Calculated properties

When a substitutional Sb impurity at the Si site (SbSi) (site 4 of 7) in GeSi7 (space group P21/m) (1 out of 28) is calculated with mBJ, the calculated widest gap near the Fermi level is 0.753 eV and the calculated gap between filled and empty levels is 0.000 eV.